Calculated properties

With HSE06 (VASP, on relaxed structures), we obtain for the Si atom jump along Si(1+)–Si(1+)–O (entry 61, d(Si–Si) = 2.31 Å, θ(Si–O–Si) = 150°) in Si(110)/SiO<sub>2</sub> interface model A at a strain of -0.1% a formation energy with respect to the atom in crystalline silicon of 4.46 eV.